Calculated properties

With PBEsol on HSE06 geometries, we obtain for the (N_O–Ta_Hf) defect complex in orthorhombic HfO2 (Pca2_1) (charge +1, spin 1/2, on the O site with 3 Hf at a mean 2.10 Å, about C1 symmetry, nucleus: Hf with 6 O at 2.03 to 2.24 Å and 1 N at 2.26 Å, 2.26 Å from the atom with the most spin) (remark: hardly checked against measurements for such a metal; the electron may be partly the host's own; the isotropic part lacks core polarization) an isotropic ¹⁷⁷Hf hyperfine coupling a of -14.6 MHz and an axial ¹⁷⁷Hf hyperfine coupling b (A∥ = a + 2b) of -0.20 MHz.